Calculated properties

Task: estimate the r2SCAN result for Ag3F4 (I4/mmm).
Answer: average Bader volume of Ag 16.5 Å^3 and average Bader volume of F 13.4 Å^3